SiHI2 adsorbed on the CH3-precovered Si-terminated NbSi2(10-12) surface (7.8 CH3/nm²), cell cross-section 1.53 nm^2; r2SCAN+rVV10//rev-vdW-DF2 (remark: the same calculation in rev-vdW-DF2 missed its lab check on clean surfaces; the surface itself rearranges; the layer rearranges into a higher form than its reference, and a lower one may exist; an adsorbate has partly split; an adsorbed state may be short-lived; may include a further rebuilding of the surface); change in adsorption energy from the clean surface (positive if weaker) 0.90 eV
first intermediate of Ga–P bond scission in Ga(OH)2(H2O)-PH2 (GaP cluster model) by H3PO4 in water, no further explicit waters, etchant at 1 mol/L, a path on which the metal first binds the new group; at this point: with the bond whole and a new group other than water on the metal; ωB97M-V/SMD//B3LYP-D4; Ga-P Wiberg bond order (bond to the leaving group) 1; intrinsic atomic orbital charge on the central Ga 1.12 e; intrinsic atomic orbital charge on the leaving P -0.17 e
gaseous MoCl5(OSiMe3), name: pentachloro(trimethylsiloxo)molybdenum; G0W0@ωB97X-D3(BJ)//ωB97X-D3(BJ) (remark: not checked against measurements); binding energy of occupied level 13 (counted from the highest, with levels of like energy grouped) 14.9 eV; binding energy of occupied level 14 (counted from the highest, with levels of like energy grouped) 15.4 eV; binding energy of occupied level 15 (counted from the highest, with levels of like energy grouped) 15.5 eV; binding energy of occupied level 16 (counted from the highest, with levels of like energy grouped) 18.2 eV; binding energy of occupied level 17 (counted from the highest, with levels of like energy grouped) 22.8 eV; binding energy of occupied level 18 (counted from the highest, with levels of like energy grouped) 23.7 eV
Ir (iridium) (No. 225), brittle cleavage along a (111) sheet of Au solutes occupying Ir lattice sites, Γ_Au = 3.91 nm⁻² (1 per 4 primitive 2D cells), cell charge q = 0, cut between atomic planes spaced by 2.22 Å, post-cleavage state with Au on the geometry-optimized surface; r2SCAN meta-GGA; Bader charge of Au -0.11 e; shortest Au-Ir distance 2.744 Å; height of Au above the outermost host atom 0.38 Å
diamond cubic elemental silicon, Au-Fe pair (Au(Si)–Fe(i)), most stable configuration of each charge state; HSE06 hybrid DFT (remark: the spin is unsure); transition level above the valence band top at a hydrostatic volume change of -1.5% (0/-1) 0.814 eV; transition level above the valence band top at a hydrostatic volume change of +1.5% (0/-1) 0.797 eV; transition level above the valence band top at -2% biaxial strain in the (001) plane in the most favourable orientation (0/-1) 0.817 eV; transition level above the valence band top at +2% biaxial strain in the (001) plane in the most favourable orientation (0/-1) 0.779 eV; transition level above the valence band top at -1% strain under uniaxial stress along [110] in the most favourable orientation (0/-1) 0.773 eV; transition level above the valence band top at +1% strain under uniaxial stress along [110] in the most favourable orientation (0/-1) 0.810 eV
HCOOH adsorbed on (10-15)-oriented ruthenium after prior adsorption of 1.8 C₅H₅ groups per nm², cell cross-section 1.69 nm^2; r2SCAN+rVV10//rev-vdW-DF2 (remark: the same calculation in rev-vdW-DF2 missed its lab check on clean surfaces); adsorption energy (negative if bound) -1.43 eV
a-GaZnO (Ga:Zn = 1:1), H atom (neighbours Ga at 1.55 Å (which has 3 O); nearest O at 2.68 and 2.71 Å) at interstitial H (charge -1; as H on metal; nearest metals Ga at 1.6 Å, Ga at 2.5 Å, Zn at 2.7 Å, Ga at 2.8 Å and Zn at 3.0 Å); LAK on r2SCAN geometries (remark: such values missed their lab check, which had only other elements; a learned potential made the glass; usually not the lowest form at this charge; includes a lasting rearrangement of the glass); quadrupole coupling C_Q of ²H 0.081 MHz; field-gradient asymmetry η 0.05
amorphous SiO2 with 4.1 OH per nm², band of the bend of OH bonded to Si (the highest in wavenumber of 3 such; one mode per cell) at the reacting site after the step (O)2Hf(NEtMe)2* + H2O → (O)2Hf(NEtMe)(OH)* + HNEtMe (earlier: Hf(NEtMe)4 binds at O-H and loses NEtMe as HNEtMe, then the grafted group loses NEtMe as HNEtMe to another O-H), 1.5 nm² cell; r2SCAN+rVV10 (remark: not checked against measurements; one small patch, and a learned potential made the glass; the product may have lower forms); infrared intensity (per cell, field normal to the surface) 34 km/mol
Zn4SeS3 (No. 215), Ag at the Zn position (Ag(Zn)), atomically ordered alloy; r2SCAN meta-GGA; unpaired electrons (charge 0) 1; unpaired electrons (charge -1) 0.0
gas-phase protolysis Si(CH3)3(N(CH3)2) + CH3C(O)OH → Si(CH3)2(N(CH3)2)(OC(CH3)(O)) + CH4; r2SCAN-D4//ωB97X-D3(BJ) (remark: the same calculation in ωB97M-V missed its lab check on activation energies); activation enthalpy at 298 K (from separated reactants, singlet path) 131.3 kJ/mol
N on O's site near the interface of Al2O3 on Al0.25Ga0.75N(0001), 1.1 Å into the amorphous Al2O3 from interface 2, the N face, (000-1), of Al0.25Ga0.75N against Al2O3, at a site bonded to 3 Al; HSE06 hybrid DFT (remark: one site in one model); net spin moment (charge state -1) 0.00 μB; length of the N atom's shortest bond, to Al (charge state -1) 1.754 Å; intrinsic atomic orbital (IAO) charge of the N atom (charge state -1) -1.16 e
zinc-blende gallium monophosphide (No. 216), Si-vacancy pair (Si(Ga)–V(P)), charge +1, spin 1/2, about Cs symmetry, nucleus: Ga with 3 P at 2.38 to 2.44 Å, 3.65 Å from the atom with the most spin, mean of 2 alike; r2SCAN on HSE06 geometries (remark: this charge is never the stable one; the isotropic part lacks core polarization; in a test radical the isotropic part was over 25% off the all-electron value); isotropic ⁶⁹Ga hyperfine coupling a 386 MHz; axial ⁶⁹Ga hyperfine coupling b (A∥ = a + 2b) 16.9 MHz
a-InGaO (In:Ga = 1:1), Ga atom (with a share of the trapped electrons; neighbours O at 1.84, 1.94, 2.06 and 2.21 Å; nearest metal In at 2.69 Å; 1.7 Å from the defect) at an O vacancy holding one H (charge -1; as H on metal; the missing O was bonded to 3 In and 1 Ga; nearest metals Ga at 1.7 Å, In at 2.0 Å, In at 2.4 Å, In at 2.7 Å and In at 2.9 Å); HSE06 on r2SCAN geometries (remark: such values missed their lab check; a learned potential made the glass; the structure isn't a minimum in HSE06; it may ionize in a larger cell; metals trap two of the electrons, and in HSE06 such forms are almost never as stable as charge +1); quadrupole coupling C_Q of ⁷¹Ga 22.2 MHz; field-gradient asymmetry η 0.85
Sc replacing Cu at the Σ5 [001](210) symmetrical tilt boundary of fcc Cu, one Sc atom per 0.14 nm² of GB area, tension normal to the GB at 0 K, lateral lattice parameters fixed, 30-site bicrystal, minimum width 3.6 Å, GB spacing 12 Å; r2SCAN meta-GGA (remark: not checked against measurements); last normal stress before it first gives way 10.3 GPa
gaseous InH2F, name: fluorodihydridoindium; binary-encounter-Bethe (BEB) theory on G0W0 levels//ωB97X-D3(BJ) (remark: not checked against measurements); total electron-impact ionization cross section at 100 eV 6.15 Å²; total electron-impact ionization cross section at 200 eV 5.41 Å²; total electron-impact ionization cross section at 500 eV 3.51 Å²; total electron-impact ionization cross section at 1000 eV 2.22 Å²
N_O defect near the interface between amorphous HfO2 and the amorphous In2O3 beneath it, depth in a-In2O3 = 0.6 Å, relative to interface 1; r2SCAN meta-GGA (remark: one site in one model; one charge is only metastable; the glass itself may hold the carrier; includes a wider rearrangement of the stack; the same calculation in HSE06 missed its lab check); transition level above valence band of amorphous In2O3 (+4/+3) 1.42 eV; transition level above valence band of amorphous In2O3 (+3/+2) 1.15 eV; transition level above valence band of amorphous In2O3 (+2/+1) 1.65 eV; transition level above valence band of amorphous In2O3 (+2/-1) 1.42 eV
Bi3SbTe6 (No. 166), O interstitial (O(i)), atomically ordered alloy; DD-RSH-CAM (remark: a charge may not be stable; a lower state may be missing; spin-orbit coupling matters here, and is left out; this method missed its lab check); transition level above valence band (0/-2) 0.41 eV; transition level below conduction band (0/-2) 0.15 eV
gaseous TiCl2(NEtMe), name: dichloro(ethylmethylamido)titanium; CCSD(T)//ωB97X-D3(BJ) (remark: not checked against measurements; a large triples correction); vertical ionization energy 7.52 eV
surface step chd* → cyclo[CH2CHCHCHCHCH]* + H* on the Mo(110) surface carrying 1.7 preadsorbed C6H6 per nm², 1.75 nm² cell, chd: 1,3-cyclohexadiene; RPBE//rev-vdW-DF2; activation barrier from the adsorbed reactant 0.30 eV
OH-terminated α-Al2O3(0001) with 15.3 bridging OH nm⁻², band of the antisymmetric Si-O stretch of O bonded to two Al and Si (mixed with the rock of CH3 bonded to Si; one mode per cell) at the reacting site after the step O-H* + O-SiMe2(NMe2)* → (O)2SiMe2* + HNMe2 (earlier: SiMe2(NMe2)2 binds at O-H and loses NMe2 as HNMe2), supercell cross-section 1.4 nm²; rev-vdW-DF2 (remark: such values missed their lab check in r2SCAN+rVV10; the product may have lower forms); harmonic wavenumber 863 cm-1
4H-carborundum, complex of vanadium at the Si position and a vacancy on the C sublattice, 4H polytype, charge +2, spin 1/2, on the hexagonal site of C and the quasi-cubic site of Si, about Cs symmetry, nucleus: Si with 4 C at 1.88 to 1.90 Å, 3.23 Å from the atom with the most spin, mean of 2 alike; PBEsol on HSE06 geometries; net spin on the atom (in its Voronoi cell) 0.006 electrons
amorphous Hf0.5Zr0.5O2 on amorphous SiO2, O atom (bonded to 1 H at 0.97 Å and 3 Hf at 2.15 to 2.35 Å; bonded to the added H; 4.4 Å into the amorphous Hf0.5Zr0.5O2 from the interface) at interstitial H (charge +1; 4.6 Å into the amorphous Hf0.5Zr0.5O2 from the interface) in a stack; PBEsol ΔSCF on HSE06 geometries (remark: atoms' shifts narrowly missed their lab check; one small model of the interface); core-level O 1s binding-energy shift (relative to the mean line inside the amorphous Hf0.5Zr0.5O2 without the defect) 1.99 eV; initial-state part of the O 1s shift (relative to the mean line inside the amorphous Hf0.5Zr0.5O2 without the defect) 1.19 eV; final-state (screening) part of the O 1s shift (relative to the mean line inside the amorphous Hf0.5Zr0.5O2 without the defect) 0.80 eV
the aqueous cleavage of the Si-N bond of Si(NHSiH3)(OH)2-NHSiH3 (a cluster model of silicon nitride) by HF with H3O⁺, 3 further explicit waters, etchant at 1 mol/L, its parts already together, associative path; ωB97M-V/SMD//B3LYP-D4 (remark: this method missed its lab check; no saddle was found, so a constrained structure stands in for it); Gibbs energy of the third transition state relative to the separated reactants (Si-N breaks, 25 °C) -15.7 kJ/mol
amorphous multicomponent oxide with In, Ga and Zn cations in a mole ratio of 2:1:1, In atom (bonded to 5 O; to 6 O without the defect; 2.41 Å from the defect) at an O vacancy holding one H (charge +1; as H on metal; the missing O was bonded to 3 In and 1 Zn; nearest metals In at 2.0 Å, Zn at 2.0 Å, In at 2.3 Å, In at 2.4 Å and Ga at 3.2 Å); r2SCAN meta-GGA (remark: not checked against measurements; a learned potential made the glass; without the cell's charged background, about 0.2 eV higher per unit of positive charge; with the core hole its sign may differ); initial-state In 1s binding-energy shift (relative to its element's mean in the defect-free film) 0.09 eV; initial-state In 1s binding-energy shift (relative to the same atom without the defect) 0.46 eV
m-hafnium(IV) oxide, S-Ti pair (S(O)–Ti(Hf)), charge -1, spin 1/2, on the O site with 3 Hf at a mean 2.08 Å, about C1 symmetry, nucleus: Ti with 5 O at 1.91 to 2.20 Å and 1 S at 2.31 Å, part of the defect and with the most spin; DD-PBE0 on HSE06 geometries (remark: not checked against measurements); quadrupole coupling eQVzz/h of ⁴⁷Ti 48.2 MHz
gas-phase ligand exchange TiHCpCl2 + AlH3 → TiH2CpCl + AlH2Cl; collision-limit rate theory on ωB97M-V//ωB97X-D3(BJ) (remark: not checked against measurements; no saddle was found, and the real rate may be far lower; the pair may be trapped as a complex); log10 of an upper bound on the reaction probability per collision (100 °C, high-pressure limit) -2.2; log10 of an upper bound on the reaction probability per collision (200 °C, high-pressure limit) -1.6; log10 of an upper bound on the reaction probability per collision (300 °C, high-pressure limit) -1.1; log10 of an upper bound on the reaction probability per collision (400 °C, high-pressure limit) -0.8
single He atom inserted into amorphous Ti35Al15N50, in one cell, at the most stable site, with nearby atoms N 2.35, N 2.42, Al 2.46, Ti 2.48, N 2.50, N 2.50, N 2.56, N 2.59, Ti 2.59, Al 2.61, N 2.64, Ti 2.67, Ti 3.02, Ti 3.08 Å away, without zero-point energy; RPBE on rescaled r2SCAN geometries (remark: not checked against measurements; a learned potential made the glass); solution energy at the most stable site (per atom, from He gas) 1.05 eV
zinc-blende boron nitride, interstitial N (N(i)), overall spin moment 1 μB when the defect charge is 0, 0 μB when it is -1; DD-r2SCAN (remark: such values missed their lab check); emission width at 0 K (electron capture at charge 0) 0.71 eV; emission width at 0 K (hole capture at charge -1) 0.56 eV
interstitially incorporated Ni in H-containing amorphous SiBCN (8% H), q = +1, ensemble mean over amorphous models, lowest-energy site in each; r2SCAN meta-GGA (remark: the glass is a bond-switching model; the guest binds to a flaw of the glass in some cells; charge or spin leaves the guest in some cells); Bader charge of Ni 0.27 e; net spin moment 1 μB
bond-breaking step CH3CH2OH* → CH3CH2O* + H* on fluorine-precovered rhodium (111), 9.9 F nm⁻², cell cross-section 1.01 nm^2; RPBE//rev-vdW-DF2 (remark: the barrier may be too high, as the path starts above the reactants' lowest state); activation barrier from the adsorbed reactant 2.23 eV; reverse activation barrier from the separately adsorbed products 1.13 eV; energy of the transition state relative to the gas-phase reactant 1.45 eV; energy of the transition state less that on the clean surface, both relative to the gas 0.45 eV
gas-phase abstraction Sc(Me-amd)Cp2 + CH3 → Sc(CH3NC(CH3)NCH2)Cp2 + CH4, Me-amd: N,N'-dimethylacetamidinate; ωB97M-V//ωB97X-D3(BJ) (remark: this method missed its lab check on transition metals' reaction enthalpies); reaction enthalpy at 298 K -81.9 kJ/mol; Gibbs energy of reaction at 100 °C and 1 bar -76.0 kJ/mol; Gibbs energy of reaction at 200 °C and 1 bar -74.8 kJ/mol; Gibbs energy of reaction at 300 °C and 1 bar -73.6 kJ/mol; Gibbs energy of reaction at 400 °C and 1 bar -72.5 kJ/mol
GeS2 (amorphous), one CH4 molecule; rev-vdW-DF2 on r2SCAN+rVV10 geometries (remark: not checked against measurements; a learned potential made the glass; in some cells the top is approximate, as no saddle converged, or what the saddle joins is unconfirmed, or the barrier is only a lower bound for its path, or one of the path's saddles is unconfirmed, so the barrier may be too low); barrier to permeation (highest point of the easiest path through the glass, relative to the free gas, median over 5 cells) 0.61 eV; barrier to diffusion (highest point of the easiest path through the glass, relative to the lowest site, median over 5 cells) 0.87 eV